Calculated properties

RPA+ on r2SCAN's orbitals gives interstitial Mn diffusion in ordered zinc-blende In$_{0.5}$Ga$_{0.5}$As (doubly positive, unpaired electrons: 5) a migration barrier in the (0 0 1) plane of 0.76 eV.
DFT (r2SCAN) predicts that the (001) surface of LaRuSi3 [I4mm] (ending in La over Si) has a work function φ of 2.6 eV.
hybrid DFT (HSE06) predicts that interstitial Zr diffusion in β-Si$_3$N$_4$ [No. 176] (doubly positive, unpaired electrons: 2) has a migration energy barrier along the [0 0 1] direction of 0.78 eV.
DFT (r2SCAN) gives the $\mathrm{Ti_{Si}}$–$\mathrm{F_{i}}$ center in 4H-SiC a transition level ε(+1/-1) measured from the VBM of 0.80 eV.